Computed values

Compound  Space group  Case  experiment  Theory  Remark  Result
SnPbS$_2$  Fd-3m, no. 227  -  -  MACE-MPA-0 (machine-learned potential)  -  energy relative to the P4/mmm order -0.559 meV/atom
Mg$_2$MnNi  P6$_3$cm, no. 185  -  -  PBE  -  magnetic moment 1.0 μB per atom
Cd$_2$SeTe  R3m, no. 160  -  -  PBE  -  theoretical band gap 0.2 eV
Be$_2$LaN$_2$Cl  P-6m2, no. 187  -  -  MS2  doubtful  hole mass (harmonic mean over directions) 2.010 m_e
Ti$_4$Ru$_5$Ni  P4/mmm, no. 123  -  -  PBEsol  -  formation energy -0.5 eV per atom
Ba2ScNbO6  P4/mmm  +2% uniaxial strain along [110]  -  PET-OMat-S (machine-learned potential)  -  volume 15 Å³ per atom
fluorite-type tin dioxide  -  -  SnO2 (rutile, P42/mnm): bulk modulus 212.3 GPa  SevenNet-l3i5 (machine-learned potential)  -  bulk modulus 186 GPa
GaAlO$_3$  R3m, no. 160  +1.6% biaxial strain in the (11-20) plane, other dimensions held  -  PBEsol  -  electron effective mass 0.28 electron masses
YGa$_3$N$_4$  R-3m, no. 166  -  -  PBE  -  density 6.666 g/cm³; mean distance to the nearest neighbour 2.205 Å; lattice constant a 3.171 Å; lattice constant c 60.78 Å; mean distance from the Ga site to its 6 nearest neighbours 2.193 Å
monoclinic tungsten trioxide  P2$_1$/c, no. 14  -1% uniaxial strain along [100]  -  PBE  -  uniaxial stress, positive in tension -0.880 GPa
Mg7SeSTe5  Cm  -  -  PET-MAD-S 1.6 (machine-learned potential)  -  formation energy -1.2 eV per atom
Ag$_2$MnV$_3$O$_8$  R3m, no. 160  -  -  HSE06  not the ground state  theoretical band gap 1.9 eV
CrAl$_3$O$_6$  R3, no. 146  -  -  PBE+U  -  magnetic moment 0.3 μB per atom
CoAg$_3$  P-6m2, no. 187  -1% biaxial strain in the (0001) plane  -  RPBE  -  density of states within about 0.2 eV of the Fermi level 0.689 states/eV per atom; mean Fermi velocity 4.660 10⁵ m/s; spin polarisation near the Fermi level -58.76 %; largest spin moment on one atom 1.850 μB
HfWZn$_6$  P4/mmm, no. 123  -  -  PET-OMat-S (machine-learned potential)  -  elastic constant C44 82.82 GPa
IrCuAl$_2$  P4/mmm, no. 123  -  -  MACE-MPA-0 (machine-learned potential)  without LO-TO splitting  highest zone-center phonon 358 cm⁻¹
Au$_3$Cd$_3$AlAs  Pmm2, no. 25  -  -  SevenNet-0 (machine-learned potential)  -  volume 20 Å³ per atom
Cd$_3$HgS$_4$  Pm, no. 6  -  -  PET-OMAD-S+D3(BJ) (machine-learned potential)  -  volume 24 Å³ per atom
MoReS$_3$Se  P3m1, no. 156  -0.5% biaxial strain in the (0001) plane  -  PBE+D3(BJ)  -  volume 17 Å³ per atom
Ca$_3$PBi  Pm-3m, no. 221  -  -  PBEsol  -  density 3.881 g/cm³; mean distance to the nearest neighbour 2.903 Å; lattice constant a 5.362 Å; mean distance from the P site to its 6 nearest neighbours 2.681 Å
tetragonal pentatantalum trisilicide  -  +1% biaxial strain in the (110) plane, other dimensions held  -  PET-MAD-S 1.6 (machine-learned potential)  -  energy relative to the unstrained cell 4.228 meV/atom; mean in-plane stress, positive in tension 4.264 GPa
SnSi$_2$O$_6$  C2, no. 5  -  -  PBE  -  volume 15 Å³ per atom
Eu$_2$SeTe  R-3m, no. 166  +1.6% biaxial strain in the (0001) plane  -  SevenNet-l3i5 (machine-learned potential)  -  energy relative to the unstrained cell 2.668 meV/atom; mean in-plane stress, positive in tension 0.812 GPa
rhombohedral perovskite BiAlO$_3$  -  -  -  r2SCAN  doubtful: it includes the strain energy of another functional's geometry  formation energy -2.3 eV per atom